First-principles data

Within r2SCAN+rVV10, a (100)-oriented Cu₂ZrTe₃ surface in C2/m, no. 12 (terminated by Cu over Te) is found to have a mean of the two principal surface stresses (tension positive) of -0.4 N/m.
Within r2SCAN+rVV10, the (100) surface of Gd(NO3)(OH)2 in P21 (ending in 2 O over H) is found to have a mean of the two principal surface stresses (tension positive) of 1.0 N/m.
Within r2SCAN+rVV10, a (100)-oriented rock-salt LaSb surface in Fm3̄m, no. 225 (terminated by LaSb over LaSb) is found to have a mean of the two principal surface stresses (tension positive) of 0.8 N/m.
a (010)-oriented Pb₅Zr₂Ti₃O₁₅ surface in Pmm2, no. 25 (terminated by a half-occupied layer of PbO over ZrO₂, PbO and TiO₂) was studied in DFT (r2SCAN), where its mean of the two principal surface stresses (tension positive) equals 2.7 N/m.